{"formula": "reaction SiH2SiH2* → 2 SiH2* on Si-terminated MnP-type RhSi(011) (axes b < a < c)", "xc": "harmonic transition-state theory on optB88-vdW//rev-vdW-DF2", "remark": "the same calculation in rev-vdW-DF2 missed its lab check on barriers", "log10 of the forward rate constant in s⁻¹ (200 °C)": 7.4, "log10 of the forward rate constant in s⁻¹ (300 °C)": 8.5, "log10 of the forward rate constant in s⁻¹ (400 °C)": 9.2, "log10 of the backward rate constant in s⁻¹ (300 °C, per site at unit coverages)": 4.9}
{"formula": "reaction cyclo[C(CH3)(SiH2)CHCHCHCH]* → (MeCp)* + SiH2* on Sc/Si-terminated ScSi(010) (axes c < a < b)", "xc": "harmonic transition-state theory on RPBE//rev-vdW-DF2", "remark": "the program warned about an electronic state", "log10 of the forward rate constant in s⁻¹ (200 °C)": 10.5, "log10 of the forward rate constant in s⁻¹ (300 °C)": 11.0, "log10 of the forward rate constant in s⁻¹ (400 °C)": 11.4, "log10 of the backward rate constant in s⁻¹ (300 °C, per site at unit coverages)": 0.2}